We ran PBEsol on InBN<sub>2</sub> (P-3m1, trigonal) and found that its density of states within about 0.2 eV of the Fermi level is 0.234 states/eV per atom.

We ran HSE06 on Pd<sub>3</sub>Al intermetallic (Fm-3m, cubic) (remark: doubtful: it includes the strain energy of another functional's geometry) and found that its energy relative to the Pm-3m structure is 0.58 meV/atom.

When BaMoV2O8 (P-3m1) is calculated with r2SCAN, the density is 4.013 g/cm³, the mean distance to the nearest neighbour is 1.824 Å, the lattice constant a is 5.556 Å, the lattice constant c is 7.169 Å and the mean distance from the Mo site to its 6 nearest neighbours is 1.972 Å.

When Sr<sub>4</sub>Al<sub>6</sub>O<sub>12</sub>Te (I-43m, cubic) is calculated with rMS-RPBEl, the mean electron effective mass is 0.40 electron masses.

We ran r2SCAN on Mn2CuGe (P4/mmm) (spins up-up-down-down) and found that its largest spin moment on one atom is 3.528 μB.

When Cs<sub>3</sub>FeS<sub>4</sub> (cesium iron sulfide) (I4/mmm, tetragonal) is calculated with SCAN+rVV10 (remark: not the ground state), the theoretical band gap is 0.4 eV.

We ran MACE-MPA-0 (machine-learned potential) on Zn<sub>3</sub>SnSeTe<sub>3</sub> (R3m, rhombohedral) and found that its lowest optical phonon at the zone centre (negative if imaginary) is -28.64 cm⁻¹.

When CoAsS (Pmn2<sub>1</sub>, orthorhombic) (initial space group: Pmn21) is calculated with r2SCAN (remark: doubtful: the gap is so narrow that the bands may be crossed or inverted), the theoretical band gap is 0.0 eV. Experiment gives CoAsS (cobaltite, Pca21) a band gap of 0.6 eV (298 K).

We ran r2SCAN on Hf<sub>2</sub>NiCu<sub>3</sub>AlGa (P3m1, trigonal) (at a pressure of 5 GPa) and found that its change in volume is -3.009 %.

When AlGa<sub>4</sub>NP<sub>4</sub> (R3m, rhombohedral) (biaxially strained by -4.5% in the (0001) plane) is calculated with LDA, the volume is 17 Å³ per atom.

We ran DSH on PbTiO3 (R3c) and found that its onset of strong absorption (10 per μm) is 4.914 eV, its reflectance at 589 nm is 18.53 %, its refractive index at 589 nm is 2.512, its extinction coefficient at 589 nm is 0.000, its refractive index at 193 nm is 2.779 and its extinction coefficient at 193 nm is 2.253. When PbTiO3 (P4mm) is measured, the refractive index is 2.6977 (at 589 nm).

We ran PBEsol on CoCuAl<sub>4</sub> intermetallic (C2/m, monoclinic) and found that its volume is 13 Å³ per atom.

When Ni<sub>5</sub>GaP (nickel gallium phosphide) (P4/mmm, tetragonal) is calculated with SevenNet-l3i5 (machine-learned potential), the shear modulus (Hill average) is 61.79 GPa, the Young's modulus (Hill average) is 167.1 GPa, the elastic constant C11 is 252.6 GPa, the elastic constant C12 is 145.7 GPa, the elastic constant C13 is 162.6 GPa and the elastic constant C33 is 251.4 GPa.

When V3Cr3Sb2 (R32) (on the lattice of V3Mo3Sb2) is calculated with PBEsol, the net magnetic moment is 0.1 μB per atom.

We ran r2SCAN on Pd<sub>2</sub>TeSe<sub>6</sub> (P-31m, trigonal) and found that its formation energy is -0.2 eV per atom.

When HgFeC<sub>4</sub>N<sub>4</sub>S<sub>4</sub> (I-4, tetragonal) is calculated with vdW-DF-C09, the density of states within about 0.4 eV of the Fermi level is 0.199 states/eV per atom, the spin polarisation near the Fermi level is -100 % and the largest spin moment on one atom is 3.467 μB.